DFT results

Task: estimate the PBE0-D3(BJ) result for gaseous ZnHBr.
Answer: distance from the central Zn to the ligand H atom 1.508 Å, distance from the central Zn to the ligand Br atom 2.218 Å, intrinsic atomic orbital (IAO) charge of the central Zn atom 1.13 e and QTAIM charge on the central Zn 0.83 e

Q: What does ωB97X-D3(BJ) give for the ligand-exchange pathway from Zn(C$_{2}$H$_{5}$)$_{2}$ + BH$_{3}$ to ZnH(C$_{2}$H$_{5}$) + BH$_{2}$CH$_{2}$CH$_{3}$ in the gas phase?
A: The Zn-H distance (new bond, first product) is 1.54 Å, the Mayer bond order of the first product's new zinc–hydrogen bond is 0.94, the q_Zn (Hirshfeld, product 1) is 0.41 e, the interatomic distance R(B-C) of the newly created bond in the second product is 1.56 Å, the MBO(B–C) for the new bond in the second product is 1.10 and the B Hirshfeld charge (product 2) is 0.17 e.

Task: estimate the ωB97X-D3(BJ) result for gaseous ZnH(OSiMe3)⁻ (doublet, anion of: hydrido(trimethylsiloxo)zinc).
Answer: r(Zn-H) (center to ligand) 1.641 Å, interatomic distance d(Zn-O) 1.928 Å and hydrogen–zinc–oxygen angle 119 degrees

Q: What does PBE0-D3(BJ) give for gaseous ZnH(CF3)?
A: The distance from the central Zn to the ligand H atom is 1.513 Å, the distance from the central Zn to the ligand C atom is 1.983 Å, the intrinsic atomic orbital (IAO) charge of the central Zn atom is 1.09 e and the QTAIM charge on the central Zn is 0.83 e.

Task: estimate the PBE0-D3(BJ) result for gaseous ZnH(OEt).
Answer: distance from the central Zn to the ligand H atom 1.495 Å, distance from the central Zn to the ligand O atom 1.762 Å, intrinsic atomic orbital (IAO) charge of the central Zn atom 1.20 e and QTAIM charge on the central Zn 0.94 e

Task: estimate the ωB97X-D3(BJ) result for gaseous ZnH(OEt)⁻ (doublet, anion of: ethoxohydridozinc) (remark: the ion is at best metastable).
Answer: r(Zn-H) (center to ligand) 1.628 Å, interatomic distance d(Zn-O) 1.904 Å and hydrogen–zinc–oxygen angle 121 degrees

Task: estimate the PBE0-D3(BJ) result for gaseous ZnH(SMe).
Answer: distance from the central Zn to the ligand H atom 1.516 Å, distance from the central Zn to the ligand S atom 2.151 Å, intrinsic atomic orbital (IAO) charge of the central Zn atom 1.10 e and QTAIM charge on the central Zn 0.78 e

Task: estimate the ωB97X-D3(BJ) result for gaseous ZnH(NiPr2)⁺ (doublet, cation of: (diisopropylamido)hydridozinc).
Answer: r(Zn-H) (center to ligand) 1.510 Å, interatomic distance d(Zn-N) 1.936 Å and hydrogen–zinc–nitrogen angle 180 degrees